[r²SCAN+rVV10] (100) niobium triselenide surface (P2₁/m, no. 11), outermost layer Se, subsurface Se, Nb, Se, Se and Se: WF = 5.46 eV
[r²SCAN+rVV10] platinum disulfide (R-3m, no. 166): exfoliation energy = 19.4 meV/Å^2, per-atom exfoliation energy = 70 meV atom⁻¹, exfoliation energy relative to a lower-energy bulk stacking = 21.5 meV/Å^2
[r²SCAN+rVV10] (114) In₃AgAs₂S₂ surface (P-4m2, no. 115), outermost layer In3AgAs2S2, subsurface In3AgAs2S2, from the bulk band edges: CBM depth below vacuum = 5.12 eV
[r²SCAN+rVV10] (001) ordered CuAlTe₁.₅S₀.₅ surface (C2, no. 5), outermost layer Te, subsurface Al and, on the other side, outermost layer Cu, subsurface Te: mean specific surface energy = 0.57 J/m2, unoccupied surface-state depth (E_c − E_ss) = 0.18 eV, mean surface stress (f_xx + f_yy)/2 (tension positive) = 0.2 N/m
[r²SCAN with HSE06 band edges] orthorhombic lanthanum scandate, Mg incorporated on the La sublattice (Mg_La), optimal growth conditions for forming the defect: defect formation energy E^f for a mid-gap Fermi level = 0.50 eV
[r²SCAN with HSE06 band edges] Ti₃Y₄GeO₁₄ (R-3m, no. 166), N incorporated on the O sublattice (N_O), site multiplicity 18, Wyckoff letter h, frac. coords 0.14 0.86 0.69: (3+/2+) charge transition level above the VBM = 1.61 eV, (3+/2+) charge transition level below the CBM = 2.88 eV
[r²SCAN with HSE06 band edges] α-quartz germanium dioxide, F incorporated on the O sublattice (F_O), optimal growth conditions for forming the defect: formation energy in the +1 charge state with the Fermi level at the valence band maximum = -2.58 eV, formation energy in the 0 charge state with the Fermi level at the valence band maximum = 1.92 eV, formation energy in the -1 charge state with the Fermi level at the valence band maximum = 5.56 eV
[r²SCAN with HSE06 band edges] B1 calcium sulfide, Cl incorporated on the S sublattice (Cl_S): (+/0) charge transition level above the VBM = 3.37 eV, (+/0) charge transition level below the CBM = 0.05 eV
[r²SCAN] Ca2Ir2B (Immm), neutral Ca vacancy, Ca-rich: energy of formation = 1.70 eV
[r²SCAN] TiHf₂N₂ (C2/m, no. 12), dilute Al impurity (remark: it replaces Ti; with a chemical potential of -0.54 eV for the replaced atom): solution energy relative to the elemental solute = 1.12 eV
[r²SCAN+rVV10 with HSE06 band edges] RbSbS₂ (P-1, no. 2), Sn incorporated on the Sb sublattice (Sn_Sb), 2i site, fractional coordinates 0.28, 0.99, 0.59, growth regime where this defect forms most readily: defect formation energy E^f for a mid-gap Fermi level = 0.39 eV
[HSE06] potassium uranate (I4/mmm, no. 139), H at an interstitial site (Hᵢ): (+/0) charge transition level above the VBM = 2.37 eV, (+/0) charge transition level below the CBM = 1.54 eV
[r²SCAN] Aurivillius-phase SrBi2Ta2O9 (Cmc21), (110) surface, ending in BiO over O: surface energy per unit area = 1.15 J/m2
[HSE06] (001) ordered Ba₀.₅Sr₀.₅TiO₃ surface (P4/mmm, no. 123), outermost layer TiO₂, subsurface SrO, from the bulk band edges: CBM depth below vacuum = 3.97 eV
[HSE06] GaRhO₃ (R-3c, no. 167), random mixed crystal: calculated band gap with SOC = 3.14 eV
[r²SCAN] MgNa₆S₄ (P6₃mc, no. 186), self-trapped hole (STH): polaron stabilization energy = 0.40 eV, E_t − E_v = 1.36 eV, lattice distortion energy = 0.96 eV
[r²SCAN with HSE06 band edges] Mg4HgS5 (R3m), N on S's site, site 3a at 0 0 0.15 (remark: further charges may be stable): (0/-) charge transition level above the VBM = 0.38 eV, (0/-) charge transition level below the CBM = 1.90 eV
[r²SCAN] alpha-AlF3 (R-3c), neutral Al vacancy, Al-rich: energy of formation = 19.56 eV
[r²SCAN] (001) Al₂Eu₃P₄ surface (C2/c, no. 15), outermost layer Eu, subsurface Al: WF = 2.20 eV
[r²SCAN] Co₂LaAsN (Cmcm, no. 63), neutral Co vacancy defect (v_Co), Co-rich conditions: energy of formation = 0.34 eV
[r²SCAN+rVV10 with HSE06 band edges] Ba2TeSe2 (I4/mmm), F on Se's site: (0/-) charge transition level above the VBM = 0.95 eV, (0/-) charge transition level below the CBM = 1.02 eV
[r²SCAN] monoclinic zirconia, C–F defect pair (C_O–F_O) (remark: C_O–F_O(+7) may not be converged): (7+/5+) charge transition level above the VBM = 1.41 eV
[r²SCAN with HSE06 band edges] IrRhHf₂As₂ (Pm, no. 6), S incorporated on the As sublattice (S_As), 1b (0.12 0.5 0.88), allowed μ_i giving the lowest defect E_form: defect formation energy E^f for a mid-gap Fermi level = 1.66 eV
[r²SCAN] ZrSnGe2O7 (C2), (100) surface, ending in O over half a plane of O, Ge, half a plane of O and ZrSnO: height of occupied surface states above the valence-band maximum (VBM) = 0.13 eV, unoccupied surface-state depth (E_c − E_ss) = 0.52 eV, tensile surface stress τ averaged over in-plane directions = 0.5 N/m
[r²SCAN] 4H-SiC (P63mc), C on Si's site next to Ti on Si's site: binding energy E_b for C_Si× + Ti_Si× -> (C_Si-Ti_Si)× (positive = bound) = 0.08 eV, binding energy E_b for C_Si× + Ti_Si′ -> (C_Si-Ti_Si)′ (positive = bound) = 0.29 eV
[r²SCAN+rVV10 with HSE06 band edges] cesium peroxide (Immm, no. 71), F incorporated on the O sublattice (F_O) (remark: further charges may be stable): (0/-) charge transition level above the VBM = 1.10 eV, (0/-) charge transition level below the CBM = 2.12 eV
[HSE06] B-Ta2O5 (C2/c), interstitial Ta (remark: further charges may be stable): (5+/3+) charge transition level above the VBM = 3.60 eV, (5+/3+) charge transition level below the CBM = 1.10 eV, (3+/+) charge transition level above the VBM = 3.83 eV, (3+/+) charge transition level below the CBM = 0.88 eV, (+/-) charge transition level above the VBM = 4.22 eV, (+/-) charge transition level below the CBM = 0.48 eV
[r²SCAN+rVV10 with HSE06 band edges] GeAsSe (C2/m, no. 12), P incorporated on the Se sublattice (P_Se), optimal growth conditions for forming the defect: defect formation energy E^f for a mid-gap Fermi level = 0.85 eV
[r²SCAN+rVV10] C₁₁H₁₀O₃ (P2₁, no. 4), small electron polaron (remark: the carrier may be free): polaron stabilization energy = 0.10 eV, trap level below the conduction band edge = 0.41 eV, lattice distortion energy = 0.31 eV
[r²SCAN+rVV10] HgCd2S3 (Cmc21), (110) surface, ending in HgCdS2 over Cd2S2, from the bulk band edges: IP = 6.03 eV
[r²SCAN] BaZn2F6 (P-31m), (10-10) surface, ending in half a plane of BaF2 over Zn: out-of-plane displacement of outer fluorine atoms (positive away from the slab centre) = -0.05 angstrom, out-of-plane displacement of outer barium atoms (positive away from the slab centre) = -0.60 angstrom
[r²SCAN+rVV10] (10-11) Cu₂Mg₂Sr₃Sb₄ surface (P-3m1, no. 164), outermost layer Cu, subsurface Sb, Sr, Mg and Sb, from the bulk band edges: CBM depth below vacuum = 2.98 eV